AM05 predicts that Nb2AsP (Pmc21) has a V/N of 16.6 Å3/atom.
WC gives PbMgSSe (C2/m) (remark: doubtful: it includes the strain energy of another functional's geometry) an E_f of -0.83 eV atom⁻¹.
GGA-PBEsol predicts that CaAuPdGe2 (I-4m2) has a min. optical phonon freq. at Γ (imag. as negative) of 29.53 cm^-1.
GGA-PBEsol predicts that RbCu2VS4 (Ama2) (+4.5% shear strain between [100] and [010]) (remark: without LO-TO splitting) has an ω_max(Γ) of 484 cm^-1.